Computed values

Formula  Symmetry  Functional  Energy of formation [eV per atom]
Zr3Au2  I4/mmm  r2SCAN+SOC  -0.46